Computed values

According to HSE06, SnCdCs2Se4 (space group #121) has a theoretical band gap of 2.68 eV.

According to r²SCAN+U, ilmenite-type manganese metastannate has a density of 6.08 g/cm³ and an energy above competing phases of 1 meV/atom.

According to r²SCAN, Zr3HfO (space group #12) has a logarithmic mean energy of the phonons that couple in r2SCAN of 16.2 meV and a product of λ and the phonons' mean square energy of 142 meV².

At the r²SCAN+rVV10 level, NbTe3 (space group #11) shows a formation energy of -0.39 eV/atom.

According to r²SCAN, Mg2CdO3 (space group Immm) has a volume of 10.7 Å³/atom.

At the r²SCAN level, the (01-18) surface plane of HgRh4Sc3 (space group #166) shows a surface energy of 1.71 J/m2.

According to HSE06, TiDySbO6 (space group #149) (remark: 4f levels left out) has a theoretical least direct gap of 4.88 eV and a theoretical band gap with spin-orbit coupling of 4.71 eV.

According to r²SCAN+rVV10, Ga2Si2O7 (space group P21/c) has a shear modulus of 72 GPa and a Young's modulus of 182 GPa.

At the Boltzmann equation in the hybrid HSE06 level, Al4BeNa8Si7O24Cl2 (space group #81) (temperature: 300) shows a mean lattice thermal conductivity in HSE06 at 300 K of 4.02 W/(m K), a lattice thermal conductivity in its worst direction at 300 K by the Boltzmann equation in HSE06 of 3.83 W/(m K), a ratio of the best direction's lattice thermal conductivity to the worst's at 300 K by the Boltzmann equation in HSE06 of 1.07, a mean width of the phonons, as a share of their frequency, at 300 K by the Boltzmann equation in HSE06 of 2.46 % and a share of the lattice thermal conductivity that is tunnelling between modes at 300 K by the Boltzmann equation in HSE06 of 15.84 %.

According to HSE06 with spin-orbit coupling where it matters, over all directions, Zn2GeS4 (space group #82) has a mean electron effective mass of 0.28 m_e.

According to HSEsol, ZnCdTe2 (space group #122) has a theoretical band gap of 1.81 eV.

According to r²SCAN's bands fitted to HSE06's (with spin-orbit coupling), Ag2CdGeSe4 (space group I-4) (temperature: 600, bands: hse06, carriers: electrons, doping: 19) has a band gap of the bands used, in HSE06 with spin-orbit coupling of 1.12 eV.